* Pb2MnO6 [P42/mnm]: r2SCAN+U calculated minimum direct energy gap 0.99 eV
* CsAgHfTeSe2 [Cmcm]: hybrid DFT (HSE06) calculated minimum direct energy gap 0.55 eV
* langasite-type CTGS: r2SCANh calculated minimum direct energy gap 5.81 eV, mass density 4.66 g/cm³, E_hull (compound itself excluded from the hull) 3 meV/atom [expt.: density = 4.63 g/cm³ (langasite type, single crystal, 298 K)]
* Hf5O9S [P21/c]: hybrid DFT (HSE06) calculated minimum direct energy gap 3.18 eV
* K2Mo3O10 [C2/c]: r2SCAN0 calculated minimum direct energy gap 6.08 eV, mass density 3.61 g/cm³, E_hull (compound itself excluded from the hull) -4 meV/atom [expt.: density = 3.64 g/cm³ (single crystal, X-ray density, X-ray diffraction)]
* TlErZnS3 [Cmcm]: hybrid DFT (HSE06) (remark: 4f levels left out) calculated minimum direct energy gap 3.21 eV, calculated SOC-corrected band gap 2.89 eV
* zinc-blende magnesium sulfide: r2SCANh calculated minimum direct energy gap 4.73 eV, mass density 2.07 g/cm³, E_hull (compound itself excluded from the hull) 32 meV/atom [expt.: MgS (Fm-3m): density = 2.68 g/cm³ (pycnometry)]
* magnesium aluminate spinel: hybrid DFT (HSE06) calculated minimum direct energy gap 7.19 eV
* YBiSc2S6 [R3]: hybrid DFT (HSE06) calculated minimum direct energy gap 2.73 eV, calculated SOC-corrected band gap 2.13 eV, mass density 4.12 g/cm³
* MgSn2WO6 [R3]: hybrid DFT (HSE06) calculated minimum direct energy gap 3.12 eV, calculated SOC-corrected band gap 2.36 eV, mass density 5.05 g/cm³, E_hull (compound itself excluded from the hull) 63 meV/atom
* LiCl·H2O [Pmma]: hybrid DFT (HSE06) calculated minimum direct energy gap 7.00 eV
* ErCuO2 [R-3m]: hybrid DFT (HSE06) (remark: 4f levels left out) calculated minimum direct energy gap 4.03 eV
* Ba2CdZnTe4 [I-42m]: hybrid DFT (HSE06) calculated minimum direct energy gap 1.81 eV, calculated SOC-corrected band gap 1.44 eV
* CdZn(NH2)F3 [Pmn21]: hybrid DFT (HSE06) calculated minimum direct energy gap 4.61 eV, calculated SOC-corrected band gap 4.45 eV, mass density 3.94 g/cm³, E_hull (compound itself excluded from the hull) 32 meV/atom
* Se2S [C2]: hybrid DFT (HSE06) calculated minimum direct energy gap 2.25 eV, calculated SOC-corrected band gap 2.04 eV
* Tl2W2O7 [P21/c]: hybrid DFT (HSE06) calculated minimum direct energy gap 3.23 eV, calculated SOC-corrected band gap 2.96 eV